First-principles data

orthorhombic SrNiIn4 [Cmcm]
functional: GGA-PBEsol
formation energy per atom: -0.35 eV atom⁻¹